Computed values

Q: What does DFT-LDA give for La2ScAlO6 in #12?
A: The electron effective mass m* is 0.89 m_e.

Q: What does revTPSS give for CdMgC2S6 in R-3 (+1% biaxial strain in the (0001) plane)?
A: The electron effective mass m* is 0.52 m_e.

Task: estimate the DFT-LDA result for Sb2Te3 in #62 (+3% equibiaxial strain in (100)) (remark: doubtful).
Answer: electron effective mass m* 0.12 m_e

Task: estimate the DFT-LDA result for ScAlN2 in #12 (sheared by +1.5% between the [010] and [100] axes).
Answer: electron effective mass m* 0.33 m_e

Q: What does AM05 give for SnSi2O6 in #21?
A: The electron effective mass m* is 0.63 m_e.

Task: estimate the PBE+D3(BJ) result for BiSbSTe2 in #160 (+2.4% (0001) biaxial strain, out-of-plane dimension fixed).
Answer: electron effective mass m* 0.20 m_e

Task: estimate the vdW-DF-cx result for Sr2ScNbO6 in C2/c (remark: doubtful).
Answer: electron effective mass m* 0.73 m_e

Task: estimate the PBEsol+D3(BJ) result for As3N5 in #44 (+1.2% equibiaxial strain in (100)).
Answer: electron effective mass m* 0.28 m_e

Q: What does GGA-PBEsol give for a two-dimensional structure of HfZrP2Br2 (remark: doubtful)?
A: The electron effective mass m* is 2.34 m_e.

Task: estimate the GGA-PBEsol result for LaH2F in #123.
Answer: electron effective mass m* 0.91 m_e

Task: estimate the GGA-PBE result for a sheet of Zr3TiS8.
Answer: electron effective mass m* 0.50 m_e

Task: estimate the GLLB-SC result for GaAl2N3 in #156.
Answer: electron effective mass m* 0.27 m_e